{"compound": "Ti5MnIr6", "space_group": "#10", "system": "vanadium dopant on a titanium site (next to 8 Ir and 4 Ti), 1/10 substitution", "method": "r2SCAN+rVV10", "remark": "not the ground state", "density of states within about 0.4 eV of the Fermi energy [states/eV per atom]": 0.528, "spin polarization near the Fermi level [%]": -0.34, "total magnetization of the cell [Bohr magnetons]": 10.32, "largest single-site spin moment (m_max) [Bohr magnetons]": 3.972}
{"compound": "Ru3Rh4Co7", "space_group": "#156", "system": "copper dopant on a rhodium site (CuRh) (site 4 of 4), with 8.33% copper", "method": "r2SCAN", "density of states within about 0.4 eV of the Fermi energy [states/eV per atom]": 1.012, "spin polarization near the Fermi level [%]": -19.93, "total magnetization of the cell [Bohr magnetons]": 40.77, "largest single-site spin moment (m_max) [Bohr magnetons]": 2.041}
{"compound": "Pt8Ag", "space_group": "#139", "system": "neutral platinum monovacancy (VPt) (next to 2 Ag and 8 Pt), 27-site supercell", "method": "PBEsol", "density of states within about 0.4 eV of the Fermi energy [states/eV per atom]": 1.035}
{"compound": "Y3Pt2Ni", "space_group": "#123", "method": "PBEsol", "density of states within about 0.4 eV of the Fermi energy [states/eV per atom]": 0.592, "isotropic shear modulus μ (Hill approximation) [GPa]": 41.46, "modulus of elasticity (Hill average) [GPa]": 110.7, "single-crystal elastic constant C11 [GPa]": 168.7, "single-crystal elastic constant C12 [GPa]": 83.42, "single-crystal elastic constant C13 [GPa]": 82.15}